Computed values

1. Th-Co-Ni compound ThCo2Ni3 (space group Cmmm, no. 65), (010)-oriented surface: r²SCAN Ead of N using r²SCAN -1.63 eV
2. Fe2Co4GaSi (iron cobalt gallium silicide) (space group P4/mmm, no. 123), (112)-oriented surface, slab: large: r²SCAN Ead of N using r²SCAN -0.16 eV, Ead of O using r²SCAN -0.61 eV, E_ads(N) − E_ads(O) (r2SCAN) 0.45 eV